TaMoC2 (P-6m2) was studied in DFT-LDA, where its cell volume per atom equals 10.5 Å3/atom.